crystal, system, theory, remark, result
amorphous 1:4:1 indium-gallium-zinc oxide, "Zn atom (bonded to 4 O at 1.90 to 2.06 Å), defect-free, quenched sample 4", DFT-r2SCAN, such values missed their lab check; a learned potential made the glass, QCC C_Q for Zn-67 21.8 MHz; η (EFG) 0.26
amorphous 5:1:6 indium-gallium-zinc oxide, "Zn atom (bonded to 4 O; 3.21 Å from the defect) at interstitial H (charge -1; as a hydroxyl; nearest metals Zn at 2.6 Å, In at 2.7 Å, Ga at 2.8 Å, Zn at 2.8 Å and In at 2.8 Å)", HSE06 on r²SCAN geometries, "such values missed their lab check; a learned potential made the glass; it may ionize in a larger cell; metals trap two of the electrons, and in HSE06 such forms are almost never as stable as charge +1", QCC C_Q for Zn-67 25.0 MHz
amorphous 2:1:1 indium-gallium-zinc oxide, "Zn atom (bonded to 4 O at 1.91 to 2.04 Å), defect-free, quenched sample 8", HSE06 on r²SCAN geometries, such values missed their lab check; a learned potential made the glass, QCC C_Q for Zn-67 14.2 MHz
amorphous In-Zn oxide (In:Zn = 1:2), "Zn atom (bonded to 4 O at 1.92 to 2.05 Å), defect-free, quenched sample 6", HSE06 on r²SCAN geometries, "such values missed their lab check; a learned potential made the glass; the sign means little, as η is near 1", QCC C_Q for Zn-67 -16.6 MHz
amorphous oxide of Ga and Zn in the atomic ratio 1:5, "Zn atom (bonded to 3 O and 1 H; to 5 O without the defect; 1.68 Å from the defect) at an O vacancy holding two H (charge 0; as two H on metals; the missing O was bonded to 1 Ga and 3 Zn; nearest metals Ga at 1.6 Å, Zn at 2.1 Å, Zn at 2.2 Å, Zn at 3.0 Å and Zn at 3.5 Å)", HSE06 on r²SCAN geometries, such values missed their lab check; a learned potential made the glass; includes a lasting rearrangement of the glass, QCC C_Q for Zn-67 -24.2 MHz
amorphous In-Ga-Zn oxide (In:Ga:Zn = 1:3:6), "Zn atom (bonded to 3 O; to 4 O without the defect; 2.57 Å from the defect) at an O vacancy holding two H (charge +2; as one H on metal and a hydroxyl; the missing O was bonded to 2 Ga and 1 Zn; nearest metals Ga at 1.8 Å, Ga at 1.9 Å, Zn at 2.6 Å, Zn at 3.2 Å and Ga at 3.4 Å)", HSE06 on r²SCAN geometries, such values missed their lab check; a learned potential made the glass, QCC C_Q for Zn-67 56.6 MHz
amorphous oxide of Ga and Zn in the atomic ratio 1:2, "Zn atom (bonded to 4 O; 2.31 Å from the defect) at interstitial H (charge +1; as a hydroxyl; nearest metals Zn at 2.3 Å, Zn at 2.5 Å, Ga at 2.6 Å, Zn at 2.8 Å and Ga at 2.9 Å)", DFT-r2SCAN, "such values missed their lab check; a learned potential made the glass; includes a lasting rearrangement of the glass; the sign means little, as η is near 1", QCC C_Q for Zn-67 18.3 MHz; η (EFG) 0.99
amorphous In-Zn oxide (In:Zn = 1:5), "Zn atom (bonded to 4 O at 1.94 to 2.05 Å) (the higher in coupling of 2 such), defect-free, quenched sample 3", DFT-r2SCAN, such values missed their lab check; a learned potential made the glass, QCC C_Q for Zn-67 16.6 MHz; η (EFG) 0.74
amorphous 2:1:2 indium-gallium-zinc oxide, "Zn atom (bonded to 4 O; 3.53 Å from the defect) at an O vacancy holding one H (charge -1; as H on metal; the missing O was bonded to 1 In, 1 Ga and 1 Zn; nearest metals Ga at 1.5 Å, Zn at 1.9 Å, In at 2.0 Å, Zn at 3.4 Å and Zn at 3.7 Å)", HSE06 on r²SCAN geometries, "such values missed their lab check; a learned potential made the glass; it may ionize in a larger cell; metals trap two of the electrons, and in HSE06 such forms are almost never as stable as charge +1", QCC C_Q for Zn-67 21.5 MHz
amorphous 2:3:1 indium-gallium-zinc oxide, "Zn atom (bonded to 4 O; 3.53 Å from the defect) at an O vacancy (charge 0; the missing O was bonded to 2 In and 1 Ga; nearest metals Ga at 1.5 Å, In at 1.7 Å, In at 2.5 Å, Ga at 2.8 Å and Zn at 3.1 Å)", HSE06 on r²SCAN geometries, such values missed their lab check; a learned potential made the glass, QCC C_Q for Zn-67 7.2 MHz
amorphous 1:3:2 indium-gallium-zinc oxide, "Zn atom (bonded to 4 O at 1.94 to 2.03 Å), defect-free, quenched sample 8", DFT-r2SCAN, such values missed their lab check; a learned potential made the glass, QCC C_Q for Zn-67 -9.2 MHz; η (EFG) 0.77
amorphous 2:1:3 indium-gallium-zinc oxide, "Zn atom (with a share of the trapped electrons; neighbours O at 1.95, 2.04 and 2.11 Å; nearest metal In at 2.71 Å; 4.38 Å from the defect) at an O vacancy holding one H (charge -1; as H on metal; the missing O was bonded to 2 In and 1 Ga; nearest metals Ga at 2.0 Å, In at 2.4 Å, In at 2.4 Å, Zn at 3.1 Å and Ga at 3.1 Å)", DFT-r2SCAN, "such values missed their lab check; a learned potential made the glass; it may ionize in a larger cell; metals trap two of the electrons, and in HSE06 such forms are almost never as stable as charge +1; includes a lasting rearrangement of the glass; the sign means little, as η is near 1", QCC C_Q for Zn-67 15.0 MHz; η (EFG) 0.89
amorphous 1:2:1 indium-gallium-zinc oxide, "Zn atom (bonded to 4 O; 3.87 Å from the defect) at interstitial H (charge -1; as a hydroxyl; nearest metals Ga at 2.2 Å, Zn at 2.4 Å, Zn at 2.5 Å, Ga at 2.5 Å and Zn at 2.6 Å)", DFT-r2SCAN, "such values missed their lab check; a learned potential made the glass; metals trap two of the electrons, and in HSE06 such forms are almost never as stable as charge +1; includes a lasting rearrangement of the glass", QCC C_Q for Zn-67 16.4 MHz; η (EFG) 0.69
amorphous 5:1:3 indium-gallium-zinc oxide, "Zn atom (neighbours O at 1.94, 1.95 and 1.97 Å; H at 1.66 Å; nearest metal Zn at 2.77 Å; 1.66 Å from the defect) at an O vacancy holding two H (charge 0; as two H on metals; the missing O was bonded to 2 In and 2 Zn; nearest metals In at 2.1 Å, Zn at 2.3 Å, In at 2.4 Å, Zn at 2.6 Å and Zn at 3.7 Å)", DFT-r2SCAN, such values missed their lab check; a learned potential made the glass, QCC C_Q for Zn-67 24.3 MHz; η (EFG) 0.46
amorphous oxide of In and Zn in the atomic ratio 1:3, "Zn atom (bonded to 4 O at 1.98 to 2.05 Å) (the lower in coupling of 2 such), defect-free, quenched sample 7", HSE06 on r²SCAN geometries, such values missed their lab check; a learned potential made the glass, QCC C_Q for Zn-67 21.9 MHz
amorphous Ga-Zn oxide (Ga:Zn = 2:1), "Zn atom (bonded to 4 O at 1.91 to 2.13 Å), defect-free, quenched sample 6", DFT-r2SCAN, "such values missed their lab check; a learned potential made the glass; the sign means little, as η is near 1", QCC C_Q for Zn-67 33.2 MHz; η (EFG) 0.97
amorphous InGaZnO4 (cooled at 3 K/ps), "Zn atom (bonded to 4 O at 1.96 to 2.12 Å), defect-free, quenched sample 6", HSE06 on r²SCAN geometries, such values missed their lab check; a learned potential made the glass, QCC C_Q for Zn-67 -20.7 MHz
amorphous 3:1:2 indium-gallium-zinc oxide, "Zn atom (bonded to 4 O; 3.52 Å from the defect) at interstitial H (charge -1; as H on metal; nearest metals Zn at 1.7 Å, In at 1.8 Å, In at 2.8 Å, In at 2.8 Å and Ga at 3.4 Å)", DFT-r2SCAN, such values missed their lab check; a learned potential made the glass; usually not the lowest form at this charge, QCC C_Q for Zn-67 -17.3 MHz; η (EFG) 0.12
amorphous 1:1:4 indium-gallium-zinc oxide, "Zn atom (bonded to 3 O and 1 H; to 4 O without the defect; 1.71 Å from the defect) at interstitial H (charge -1; as H on metal; nearest metals Zn at 1.6 Å, Zn at 1.7 Å, In at 2.9 Å, In at 2.9 Å and Zn at 3.0 Å)", HSE06 on r²SCAN geometries, such values missed their lab check; a learned potential made the glass; usually not the lowest form at this charge, QCC C_Q for Zn-67 -20.3 MHz
amorphous oxide of Ga and Zn in the atomic ratio 1:1, "Zn atom (bonded to 4 O; 2.82 Å from the defect) at an O vacancy holding two H (charge 0; as two H on metals; the missing O was bonded to 1 Ga and 2 Zn; nearest metals Ga at 1.8 Å, Zn at 2.0 Å, Zn at 2.1 Å, Zn at 2.8 Å and Zn at 3.7 Å)", DFT-r2SCAN, such values missed their lab check; a learned potential made the glass, QCC C_Q for Zn-67 26.7 MHz; η (EFG) 0.63
amorphous 3:2:1 indium-gallium-zinc oxide, "Zn atom (bonded to 4 O; 3.05 Å from the defect) at an O vacancy (charge 0; the missing O was bonded to 2 In, 1 Ga and 1 Zn; nearest metals Ga at 1.5 Å, In at 2.1 Å, In at 2.6 Å, Zn at 2.9 Å and Zn at 3.0 Å)", HSE06 on r²SCAN geometries, such values missed their lab check; a learned potential made the glass, QCC C_Q for Zn-67 31.0 MHz
amorphous 4:1:1 indium-gallium-zinc oxide, "Zn atom (bonded to 4 O; 3.68 Å from the defect) at an O vacancy with one H 4.0 Å away (charge -1; as H on metal; the missing O was bonded to 4 In; the metals nearest to the vacant site are In at 1.7 Å, In at 1.9 Å, In at 2.0 Å, Zn at 3.7 Å and Ga at 3.8 Å)", DFT-r2SCAN, "such values missed their lab check; a learned potential made the glass; metals trap two of the electrons, and in HSE06 such forms are almost never as stable as charge +1", QCC C_Q for Zn-67 -25.6 MHz; η (EFG) 0.26
amorphous oxide of In and Zn in the atomic ratio 2:1, "Zn atom (bonded to 5 O at 2.03 to 2.25 Å) (the higher in coupling of 2 such), defect-free, quenched sample 5", DFT-r2SCAN, such values missed their lab check; a learned potential made the glass, QCC C_Q for Zn-67 20.3 MHz; η (EFG) 0.58
amorphous oxide of In and Zn in the atomic ratio 1:1, "Zn atom (bonded to 4 O; 3.65 Å from the defect) at an O vacancy holding one H (charge -1; as H on metal; the missing O was bonded to 1 In and 2 Zn; nearest metals Zn at 1.7 Å, Zn at 1.9 Å, In at 2.1 Å, Zn at 3.3 Å and Zn at 3.5 Å)", LAK on r²SCAN geometries, "such values missed their lab check; a learned potential made the glass; it may ionize in a larger cell; metals trap two of the electrons, and in HSE06 such forms are almost never as stable as charge +1", QCC C_Q for Zn-67 27.7 MHz